According to PET-MAD-S 1.6 (machine-learned potential), InGaAlN3 (P3m1) has a ΔE_f of -0.73 eV/atom.
According to MS2, Ge4Si3C (P3m1) has a ΔE_f of 0.37 eV/atom.
At the DFT-PBEsol level, ordered InP0.6As0.4 (R3m) shows a ΔE_f of -0.19 eV/atom.
According to DFT (LDA), CoCuO4 (Amm2) has a ΔE_f of -0.79 eV/atom.
At the DFT-PBEsol level, Cu2GaInO4 (P-3m1) shows a ΔE_f of -1.25 eV/atom.
At the DFT-PBEsol level, MgZnHgTe3 (C222) shows a ΔE_f of -0.44 eV/atom.
At the DFT (LDA) level, B3As3N8 (Pm) (remark: doubtful: it includes the strain energy of another functional's geometry) shows a ΔE_f of -0.22 eV/atom.
At the PET-MAD-S 1.6 (machine-learned potential) level, AuCNS (P63mc) shows a ΔE_f of 0.41 eV/atom.